First-principles data

DFT-HSE06 gives a neutral Sr-site vacancy (V_{Sr}) (next to 4 Br and 3 Cl) in monoclinic SrClBr [Pm] (24-atom supercell) (remark: doubtful) a calculated widest DOS gap near the Fermi level E_F of 2.820 eV. r2SCAN+SOC gives Zn incorporated on the Sn sublattice (Zn_{Sn}) in tetragonal SnAu₇Ba₂ [P4̄m2] (1 out of 4) a density of states within about 0.4 eV of the Fermi energy of 0.343 states/eV per atom. DFT-PBEsol gives the (001) surface of ScNiP [Pnma] (10.5 Å film) a density of states within about 0.2 eV of the Fermi energy of 0.551 states/eV per atom. DFT-HSE06 gives Sb incorporated on the Sn sublattice (Sb_{Sn}) in tetragonal SnGe₃ [I4̄2d] (1 out of 8) a density of states within about 0.4 eV of the Fermi energy of 0.137 states/eV per atom. DFT-r2SCAN predicts that SnGe14C [P3m1] has a unit cell dimension a of 3.966 Å and a c lattice constant of 26.08 Å. HSEsol predicts that Cd incorporated on the Zn sublattice (Cd_{Zn}) in orthorhombic Zn₂Hg₃Te₅ [F222] (1 out of 6) has a calculated widest DOS gap near the Fermi level E_F of 0.660 eV and a calculated occupied-unoccupied gap of 0.660 eV. DFT-r2SCAN gives orthorhombic HfGe₂(1 0 0) [Cmcm] (9.5 Å thick film) a ⟨d_NN⟩ of 2.636 Å and a shortest interatomic contact of 2.456 Å. DFT-PBEsol gives trigonal NiCo₂Mo₃Si₃(112̄0) [P3m1] (3.8 Å thick film) a WF of 4.39 eV.